DFT results

* V<sub>4</sub>Pt (R-3m, no. 166): PBEsol+DMFT largest persistent d-electron local moment in the paramagnet 0.289 Bohr magnetons, instantaneous d-shell moment (maximum over sites) 1.911 Bohr magnetons, quasiparticle mass enhancement 1.303
* InGaV2O8 (C2/m): PET-OMAD-S (machine-learned potential) bulk modulus B<sub>0</sub> 89 GPa